First-principles data

With HSE06 on r2SCAN+rVV10 geometries, we obtain for charge-compensated wurtzite Al0.83Sc0.17N with 4.17% of the cation sites and 4.17% of the N sites vacant (zero external stress, single Al38Sc8N46 SQS cell, lowest-lying free (unconstrained) switching path found, 48-f.u. cell) a calculated band gap Eg (at the transition state) of 2.92 eV.
Calculations on the reaction O-H* + MoCl5 → O-MoCl4* + HCl at a full inhibitor layer of CF3C2H4SH (bound by CF3C2H4SH + OH* → C3H4SF3* + H2O; 2.7 per nm²), less one molecule per cell, on amorphous Al2O3 with 7.2 OH per 100 Å² of surface (1.11 nm² supercell) with rev-vdW-DF2//r2SCAN+rVV10 (remark: not checked against measurements; one patch of a glass that a learned potential made; the slab has a lower form) yield a final-state energy with products adsorbed, relative to reactants at infinite separation of -0.86 eV and a ΔE, separated reactants → separated products of -0.49 eV.
Calculations on gaseous SiI (name: iodosilylidyne radical) with PBE0-D3(BJ)//ωB97X-D3(BJ) yield an IP_ad of 7.33 eV.
Calculations on the reaction [Cd(H2O)7]²⁺ + C6H5N3 ⇌ [Cd(C6H5N3)(H2O)5]²⁺ + 2 H2O in aqueous solution (ligand, in any protonation state: benzotriazole) with LC-ωPBE-D3(BJ)/SMD//B3LYP-D4 with no outer waters (remark: the same calculation in ωB97M-V/SMD missed its lab check; the method's mean absolute error on like measurements is 8.8 log units) yield a common logarithm of the equilibrium binding constant at 25 °C of 2.8.
Calculations on the etch step (*Si)(*SiH)2SiCl + HCl(g) → (*SiH)2SiCl2 + *SiH (HCl breaking the Si-Si back bond) on Si(110) with a single hydrogen atom chemisorbed on each first-layer silicon atom (1.25 nm² surface cell) with r2SCAN+rVV10 yield a change in outward dipole moment per cell from the initial surface to the transition state of -0.01 e Å, a q_Hirshfeld(reacting Cl, TS) of 0.12 e, a q_Hirshfeld(reacting H, TS) of 0.07 e and a dipole change Δμ per cell along the outward surface normal (adsorbed-product state minus starting surface) of -0.14 e Å.
With ωB97M-V/C-PCM//B3LYP-D4, we obtain for the aqueous cleavage of the Si-O bond of SiF2-O in the ring SiF2O(SiH2O)2 (a cluster model of strained SiO2) by water (helped by H3PO4) (3 further explicit waters, etchant at 1 mol/L, associative path) (remark: this method missed its lab check; the change with temperature is unreliable) a log10 of the per-bond transition state theory rate in s⁻¹ at 80 °C in 1 M etchant of 3.4 and a log10 of the per-bond transition state theory rate in s⁻¹ at 160 °C in 1 M etchant of 3.2.
With r2SCAN-D4/SMD//B3LYP-D4, we obtain for the reaction Si(OH)3-OSn(OH)3 + H2O assisted by H3PO4 (aqueous Si–O cleavage, Sn silicate cluster model) (3 extra explicit H2O, [etchant] = 1 M, associative alternative to the lowest pathway found) (remark: this method missed its lab check; the metal has fewer neighbors than in many solids, so may react far more easily than its film; the metal may hold too few waters; forms with a further bridge, which can be much lower, were left out) a Gibbs free energy barrier at 25 °C (largest rise from the reactants or any preceding minimum) of 52.4 kJ/mol.
Calculations on an In atom (bonded to 5 O; 3.26 Å from the defect) at an O vacancy holding two H (charge 0; as two H on metals; the missing O was bonded to 1 In, 1 Ga and 1 Zn; nearest metals Ga at 1.8 Å, Zn at 2.2 Å, In at 2.3 Å, Zn at 2.8 Å and Ga at 3.6 Å) in InGaZnO4 with an amorphous structure with r2SCAN meta-GGA (remark: such values missed their lab check, which had only other elements; a learned potential made the glass; includes a lasting rearrangement of the glass) yield a ¹¹⁵In quadrupole coupling C_Q (eQV_zz/h) of -297 MHz and an electric-field-gradient (EFG) asymmetry η of 0.40.
With ωB97M-V//ωB97X-D3(BJ), we obtain for gaseous H2CN (name: methaniminyl radical) a change in cation energy upon geometry optimization from the neutral structure (cation rearranges) of -3.16 eV and an anion relaxation energy (E_relaxed − E_neutral geometry) of -0.09 eV.
Calculations on the gas-phase ligand exchange Ni(CH2CHCH2)Cp + SiH2Cl2 → NiHCp + SiHCl2CH2CHCH2 with ωB97X-D3(BJ) yield a Ni–H internuclear separation for the new bond in the first-listed product of 1.54 Å, a Ni-H Mayer BO (bond formed, product 1) of 0.97, a Hirshfeld charge of Ni in the first product of 0.21 e, a length of the new silicon–carbon bond in the second reaction product of 1.86 Å, a MBO of the newly formed Si–C bond in product 2 of 1.08 and a q(Si) (Hirshfeld, second product) of 0.36 e.
With HSE06 hybrid DFT, we obtain for Na on the Ga site in gallium nitride (total magnetic moment 2 μB for q = 0 and 1 μB for q = -1) a trap level Et − Ev (0/1-) of 0.86 eV and a trap depth Ec − Et (0/1-) of 2.35 eV.
With optB88-vdW//rev-vdW-DF2, we obtain for the reaction Al(EtCp)Cl* → Al(EtCp)* + Cl* on Al/Ni-terminated NiAl(110) (remark: the same calculation in rev-vdW-DF2 missed its lab check) a forward barrier Ea,fwd, referenced to the adsorbed reactant of 0.16 eV.
With rev-vdW-DF2, we obtain for SiH_ads → H_ads + Si_ads on the (0001) surface of ruthenium (remark: this method missed its lab check) a forward barrier Ea,fwd, referenced to the adsorbed reactant of 0.10 eV.
With HSE06 hybrid DFT, we obtain for O adatom on a freestanding 2H-WSe2 monolayer (remark: the same atoms are lower as another defect; such values missed their lab check) a trap level Et − Ev (0/1-) of 2.31 eV, a trap depth Ec − Et (0/1-) of -0.23 eV and a CTL (0/-1) w.r.t. vacuum of -3.16 eV.
With PBEsol + transition-state theory with r2SCAN vibrations, we obtain for titanium disilicide (Fddd) (Si-rich by 0.2 at.%, a < b < c) (remark: the same calculation in r2SCAN missed its lab check on diffusion in compounds; leaves out a mechanism that could be faster; a lower path may exist) an activation energy for net-transport (not tracer) diffusion of Si along the b axis at 300 °C of 1.89 eV, a lg D of Si parallel to b at 100 °C, mass-transport diffusivity rather than tracer diffusivity, D in cm² s⁻¹ of -28.3, a lg D of Si parallel to b at 300 °C, mass-transport diffusivity rather than tracer diffusivity, D in cm² s⁻¹ of -19.4 and a lg D of Si parallel to b at 400 °C, mass-transport diffusivity rather than tracer diffusivity, D in cm² s⁻¹ of -16.9.
With ωB97M-V//r2SCAN+rVV10, we obtain for RuCpEt(CO)2 adsorbed on bare Cu2O(111) (associative (non-dissociative) adsorption at 0.81 nm⁻²) (remark: not checked against measurements; the surface is metastable, as it has a lower form) an adsorbate binding energy Eb (more negative = stronger binding) of -1.21 eV.